{"formula": "C", "sg": "Fd3̄m, No. 227", "case": "Os on a lattice site (OsC), overall spin moment 0 μB when the defect charge is 0, 1 μB when it is -1", "xc": "HSE06", "remark": "such values missed their lab check", "spectral width of the emission at T = 0 K (h⁺ capture, initial q = -1) [eV]": 0.23}
{"formula": "oxygen vacancy in amorphous indium–gallium–zinc oxide (In:Ga:Zn atomic ratio 1:2:1)", "case": "mean value over the sites", "xc": "DD-PBE0", "remark": "a learned potential made the glass; may be too deep; leaves out levels buried in the valence band, so may be too shallow", "position of the filled Kohn-Sham defect state relative to the CBM, q = 0 [eV]": -2.71}
{"formula": "amorphous multicomponent oxide with In, Ga and Zn cations in a mole ratio of 2:1:1", "case": "In atom (bonded to 5 O; 2.84 Å from the defect) at interstitial H (charge -1; as a hydroxyl; nearest metals Zn at 2.5 Å, Zn at 2.6 Å, Ga at 2.7 Å, In at 2.8 Å and Ga at 3.0 Å)", "xc": "LAK on r2SCAN geometries", "remark": "such values missed their lab check, which had only other elements; a learned potential made the glass; the structure isn't a minimum in HSE06; metals trap two of the electrons, and in HSE06 such forms are almost never as stable as charge +1; includes a lasting rearrangement of the glass; the sign means little, as η is near 1", "¹¹⁵In NQCC (C_Q) [MHz]": -247}
{"formula": "boron–scandium pair on the aluminum sublattice at the 180-degree (112̄0) domain wall in wurtzite-type AlN", "case": "armchair inversion DW, two-site defect carrying charge 0 at (0.333, 0.667, 0) and (-0.667, -0.333, 0) in the high-symmetry nonpolar cell, 1 per 107 Å² of DW", "xc": "r2SCAN+rVV10", "remark": "not checked against measurements", "E_bind (defect–wall, positive when attractive) [eV]": 0.250, "absolute energy difference between the two domains [eV]": 0.000}
{"formula": "monoclinic HfO₂(001) slab supported on non-crystalline SiO₂", "case": "O atom (bonded to 2 Si at 1.63 Å with an angle of 135°; 4.0 Å from the defect's centre; 4.5 Å into the amorphous SiO2 from the interface) at interstitial H (charge +1; 6.7 Å into the amorphous SiO2 from the interface) in a stack", "xc": "HSE06", "remark": "one small model of the interface", "IAO partial charge on O in the ground state [e]": -0.91}
{"formula": "gas-phase dissociative ionization e⁻ + Ru(CO)4(thf) → Ru(CO)4 + THF⁺ + 2 e⁻", "case": "thf: tetrahydrofuran", "xc": "PBE0-D3(BJ)//ωB97X-D3(BJ)", "remark": "not checked against measurements", "thermochemical reaction threshold ΔE(0 K) [eV]": 9.65}
{"formula": "clean W(110)", "case": "reaction HfCl4 → HfCl3* + Cl* at a full inhibitor layer of iodoethane (bound by EtI → C2H4* + I* + ½ H2; 2.7 per nm²), less one molecule per cell,, cell footprint 1.48 nm², gas pressure set to 10 Pa", "xc": "transition-state theory on r2SCAN+rVV10", "remark": "not checked against measurements; a lower path may exist; from a constrained structure, not a true saddle; the inhibitors move aside, over an unknown barrier; the reference layer relaxed to a lower form; the top may be a constrained point on the way into the layer; with estimated vibrations", "log10 of the prefactor of the reaction from the adsorbed state in s⁻¹ at 250 °C": 13.5, "base-10 logarithm of the unimolecular rate constant from the adsorbed state in s⁻¹ at 250 °C": 0.3}
{"formula": "antipolar orthorhombic Pbca ZrO₂ with cation fractions of 12.5% scandium and 12.5% niobium", "case": "unstressed, disorder represented by a single Zr₂₄Sc₄Nb₄O₆₄ quasirandom cell", "xc": "PBEsol", "remark": "not checked against measurements", "short lattice constant of the pseudocubic cell [angstrom]": 4.988, "intermediate axis length of the pseudocubic unit cell [angstrom]": 5.047, "longest pseudocubic lattice parameter [angstrom]": 5.219}
{"formula": "amorphous multicomponent oxide with In, Ga and Zn cations in a mole ratio of 1:4:1", "case": "O vacancy (charge +1; the missing O was bonded to 3 Ga; nearest metals Ga at 1.8 Å, Ga at 2.0 Å, Ga at 2.2 Å, Zn at 2.9 Å and Ga at 2.9 Å)", "xc": "HSE06", "remark": "not checked against measurements; a learned potential made the glass; it may ionize in a larger cell", "energy with respect to the mean of the two adjacent charge states (positive means this state is never stable) [eV]": 0.65}
{"formula": "wurtzite BeO", "case": "O vacancy (VO), charge +2, atom: O with 4 Be at 1.55 to 1.69 Å, 2.7 Å from the defect", "xc": "HSE06 ΔSCF on r2SCAN geometries", "remark": "such values missed their lab check", "change in oxygen 1s binding energy from its perfect-crystal value [eV]": 1.51}
{"formula": "InGaZnO₄", "sg": "P2/m, No. 10", "case": "Cr substitutional on Ga (CrGa), Ga and Zn ordered in rows, charge 0, spin 3/2, about Cs symmetry, nucleus: Cr with 5 O at 1.90 to 2.04 Å, part of the defect and with the most spin", "xc": "HSE06", "remark": "not checked against measurements", "chromium-53 nuclear quadrupole coupling constant (NQCC) [MHz]": -17.8, "EFG asymmetry parameter η": 0.06}
{"formula": "amorphous HfO₂ surface bearing 6.7 OH groups per nm²", "case": "reaction O-H* + PH2(tBu) → O-PH(tBu)* + H2 (PH2(tBu) = (tert-butyl)phosphine), simulation cell cross-section 1.19 nm²", "xc": "r2SCAN+rVV10", "remark": "this method missed its lab check on barriers; one patch of a glass that a learned potential made; other bonds change too", "activation barrier relative to the adsorbed state [eV]": 2.14, "ETS relative to the separated reactants [eV]": 1.13}
{"formula": "vacancy-compensated Sr-doped ZrO₂ (monoclinic, P21/c) with 3.12% Sr on cation sites and 1.56% vacancies on O sites", "case": "epitaxially strained to the (001) plane of the polar phase at +3% biaxial strain, in its own lowest-energy orientation, single Zr₃₁SrO₆₃ SQS", "xc": "r2SCAN+rVV10", "average Bader charge per Sr atom [e]": 1.60, "average Bader charge per Zr atom [e]": 2.68, "average Bader charge per O atom [e]": -1.34}
{"formula": "single Co adatom on the Ru_0.75Si_0.25 top layer of Ru(0001)", "xc": "transition-state theory on r2SCAN+rVV10 with PBEsol's prefactor", "remark": "not checked against measurements; the slab's magnetism may be an artefact; the added element's arrangement is assumed; the prefactor is assumed, and may be tenfold off", "rate constant kex(25 °C) per path for exchange with a surface atom [s⁻¹]": 0.0024, "rate constant kex(100 °C) per path for exchange with a surface atom [s⁻¹]": 2.8, "rate constant kex(250 °C) per path for exchange with a surface atom [s⁻¹]": 9200, "rate constant kex(400 °C) per path for exchange with a surface atom [s⁻¹]": 810000}
{"formula": "Mo on Ni's site in amorphous Ni60Nb40", "case": "mean over sites", "xc": "r²SCAN", "remark": "not checked against measurements; a learned potential made the glass; only 1 site gave a value; sites were chosen for an easy hop of the host's atom", "binding energy of the solute–V_Ni pair at neighbouring sites (positive = bound) [eV]": -0.10, "jump barrier into an adjacent nickel vacancy [eV]": 0.10}
{"formula": "gas-phase dissociation GeMe3(NMe2) → GeMe3 + NMe2", "xc": "B2GP-PLYP-D3(BJ)//ωB97X-D3(BJ)", "remark": "not checked against measurements", "bond dissociation energy at 0 K [eV]": 3.29}
{"formula": "Mn substituting for Co at the Σ11 (113)[1-10] symmetric tilt grain boundary in fluorite CoSi2", "case": "2.13 solute atoms per nm²", "xc": "PBEsol + Landauer transport", "remark": "the same calculation in r2SCAN missed its lab check on pure metals' clean boundaries; the functionals differ widely on the added resistance; what a magnetic solute adds depends strongly on the functional; the functionals differ on the solute's moment; may not be converged", "solute contribution to the specific grain boundary resistance [fΩ m²]": 0.1, "areal resistance [fΩ m²]": 1.97, "1 − T̄ (T̄ = mean electron transmission probability) [%]": 61.5, "Landauer conductance divided by cross-sectional area [×10¹⁵ S/m²]": 0.3120}
{"formula": "Zn at the Sn site of monolayer SnSe in its puckered, phosphorene-type phase (free-standing)", "xc": "r2SCAN+rVV10 + spin-orbit coupling", "remark": "one charge is never the lowest in HSE06 (negative U); such values missed their lab check", "(0/−1) CTL above the VBM [eV]": 1.42, "(0/−1) CTL below the CBM [eV]": -0.12, "(0/-1) transition level referenced to vacuum [eV]": -3.22, "(−1/−2) CTL above the VBM [eV]": 1.46, "(−1/−2) CTL below the CBM [eV]": -0.16, "(-1/-2) transition level referenced to vacuum [eV]": -3.19}
{"formula": "Ta₃N₅", "sg": "Cmcm, No. 63", "case": "As substitutional on Ta (AsTa), 8f Wyckoff site, 6 N neighbours, mean distance 2.09 Å", "xc": "DD-RSH-CAM", "remark": "this charge state isn't settled", "shortest As–N separation, defect charge -2 [angstrom]": 1.87, "off-centre displacement of the As atom at charge -2 [angstrom]": 0.18}
{"formula": "amorphous multicomponent oxide with In, Ga and Zn cations in a mole ratio of 2:1:3", "case": "Ga atom (bonded to 4 O; 3.21 Å from the defect) at an O vacancy holding two H (charge 0; as two H on metals; the missing O was bonded to 1 In, 1 Ga and 2 Zn; nearest metals Ga at 1.9 Å, Zn at 2.1 Å, Zn at 2.1 Å, In at 2.4 Å and Zn at 3.3 Å)", "xc": "LAK on r2SCAN geometries", "remark": "such values missed their lab check; a learned potential made the glass", "⁷¹Ga quadrupolar coupling constant C_Q [MHz]": 9.8}
{"formula": "beta-Si₃N₄ (0001) with 6.0 OH and 6.0 NH groups per nm²", "case": "reaction O-H* + HfI4 → O-HfI3* + HI, cell footprint 1.50 nm², gas pressure set to 10 Pa", "xc": "transition-state theory on ωB97M-V//r2SCAN+rVV10", "remark": "r2SCAN+rVV10 missed its lab check on sticking probabilities; a lower path may exist; includes a surface proton's move; the slab has a lower form", "log10 of the site-normalized net reaction rate in s⁻¹ at 150 °C, with competing channels neglected": -7.1, "log10 of the site-normalized net reaction rate in s⁻¹ at 250 °C, with competing channels neglected": -3.2, "log10 of the site-normalized net reaction rate in s⁻¹ at 350 °C, with competing channels neglected": -1.0, "log10 of the site-normalized net reaction rate in s⁻¹ at 450 °C, with competing channels neglected": -0.8}
{"formula": "cleavage of the Si–N bond of Si(NH₂)₂-NH in cyclic Si(NH₂)₂NH(SiH₂NH), a cluster model for silicon nitride, by aqueous OH⁻", "case": "3 added explicit waters, c(etchant) = 1 mol/L, along the associative path", "xc": "PBE0-D3(BJ)/SMD//B3LYP-D4", "remark": "this method missed its lab check; ωB97M-V's Si-N barriers are far below those from measured etch rates", "Gibbs free energy of activation ΔG‡ at 25 °C for the greatest climb from the reactants or any previously reached minimum [kJ/mol]": 57.2, "log10 of the Eyring rate constant per bond (s⁻¹) at 25 °C and 1 M etchant": 2.8}
{"formula": "4H-SiC(0001) slab with every top-layer silicon atom terminated by one OH group", "case": "MoF6 adsorbed, simulation cell cross-section 0.98 nm²", "xc": "transition-state theory on optB88-vdW//r2SCAN+rVV10", "remark": "not checked against measurements; an electron probably moves on adsorption; on the hexagonally stacked one of this polytype's two terraces", "activation energy for molecular desorption from the Arrhenius equation at 250 °C [eV]": 0.29, "log10 k_des (k_des in s⁻¹) for desorption of the intact molecule at 150 °C": 11.3, "log10 k_des (k_des in s⁻¹) for desorption of the intact molecule at 250 °C": 12.0, "log10 k_des (k_des in s⁻¹) for desorption of the intact molecule at 350 °C": 12.4, "log10 k_des (k_des in s⁻¹) for desorption of the intact molecule at 450 °C": 12.7}
{"formula": "amorphous multicomponent oxide with In, Ga and Zn cations in a mole ratio of 4:1:1", "case": "O atom (neighbours In at 2.03 Å (which has 4 O), In at 2.14 Å (4 O), In at 2.17 Å (6 O); 2.0 Å from the defect) at an O vacancy (charge +2; the missing O was bonded to 4 In; nearest metals In at 2.2 Å, In at 2.2 Å, In at 2.7 Å, In at 3.4 Å and In at 3.7 Å)", "xc": "r2SCAN with a full core hole", "remark": "such values missed their lab check; a learned potential made the glass; includes a lasting rearrangement of the glass", "change in oxygen K-edge X-ray absorption onset energy from that of the same atom without the defect [eV]": 0.01, "O K-edge XAS centroid shift vs. the same atom in the defect-free structure [eV]": -0.28}